GAM run on CsCl-type MnPd, iridium incorporated on the palladium sublattice (Ir_Pd), 1 in every 16 substituted finished: near-Fermi-level density of states (DOS, window half-width ≈ 0.4 eV) = 0.504 states/eV per atom, total spin magnetic moment of the cell = 0.002 μ_B, maximum local spin moment = 4.151 μ_B
r2SCAN run on Al2BFe6 [P-62m], neutral boron on the aluminum site (B_Al), supercell size: 27 atoms finished: near-Fermi-level density of states (DOS, window half-width ≈ 0.4 eV) = 0.473 states/eV per atom, degree of spin polarisation around E_F = -50.51 %, total spin magnetic moment of the cell = 43.88 μ_B, maximum local spin moment = 2.731 μ_B
GFN1-xTB (tight binding) run on S4Se4SnW3 [Pm] (remark: doubtful: it relaxed to a cell whose proportions differ from the given one's by over 8%) finished: near-Fermi-level density of states (DOS, window half-width ≈ 0.4 eV) = 0.246 states/eV per atom
vdW-DF-cx run on Hf3Si2 [P4/mbm], lithium incorporated on the silicon sublattice (Li_Si), 1 in every 12 substituted finished: near-Fermi-level density of states (DOS, window half-width ≈ 0.4 eV) = 0.716 states/eV per atom
r2SCAN run on C3SiV6 [P2_1/m] finished: near-Fermi-level density of states (DOS, window half-width ≈ 0.4 eV) = 0.579 states/eV per atom
PBEsol run on InNi3 [P6_3/mmc], tungsten incorporated on the indium sublattice (W_In), 1 in every 6 substituted (remark: doubtful: the average over energy may be far from the value at the Fermi level itself, and can even change the other way) finished: near-Fermi-level density of states (DOS, window half-width ≈ 0.4 eV) = 1.086 states/eV per atom
r2SCAN run on CY2 [Fd-3m] finished: near-Fermi-level density of states (DOS, window half-width ≈ 0.4 eV) = 0.775 states/eV per atom
LDA run on S3ScU [Cmcm] finished: near-Fermi-level density of states (DOS, window half-width ≈ 0.4 eV) = 1.427 states/eV per atom, degree of spin polarisation around E_F = 79.48 %, maximum local spin moment = 1.979 μ_B